Simulation summary

Nb3Ir (Pm-3n) was studied in PBEsol, where its bulk modulus equals 241 GPa.

HfNbVN3 (#8) was studied in PBEsol, where its bulk modulus equals 300 GPa.